[DFT-r2SCAN] cubic ordered Ga0.25Al0.75P(210) surface in P-43m: surface energy γ = 1.42 J/m2
[DFT-r2SCAN] orthorhombic Y2AgS(131) surface in Cmcm: surface energy γ = 1.06 J/m2
[DFT-r2SCAN] monoclinic Co3Pb5Ge(111) surface in C2/m: surface energy γ = 0.70 J/m2
[DFT-r2SCAN] Mg3Al4Hf(HPO4)4(PO4)4·8H2O in P1, (001) surface (remark: perhaps lowered by a distortion): surface energy γ = 0.54 J/m2
[DFT-r2SCAN] Ti2MoC2 in C2/m, (101) surface: surface energy γ = 2.19 J/m2
[DFT-r2SCAN] tetragonal Pr2NdSi2(101) surface in P4/mbm: surface energy γ = 1.14 J/m2
[r²SCAN+rVV10] PtSe in P42/m, (001) surface (remark: may be polar): surface energy γ = 1.32 J/m2
[DFT-r2SCAN] phi-AgIn2(321) surface (remark: perhaps lowered by a distortion): surface energy γ = 0.57 J/m2